Task: estimate the r2SCAN meta-GGA result for CsRb5Te3 (Pnma).
Answer: electronic permittivity by r2SCAN 3.52

Task: estimate the r2SCAN+rVV10 result for GaSiSb (I41md).
Answer: calculated band gap 0.29 eV

Task: estimate the r2SCAN meta-GGA result for the Nb3 Ni2 Si3(130) surface (Cmcm, no. 63) (spin polarisation off).
Answer: surface energy 2.17 J/m2

Task: estimate the r2SCAN meta-GGA result for MnCoSn4 (P4/mcc).
Answer: formation energy 0.06 eV/atom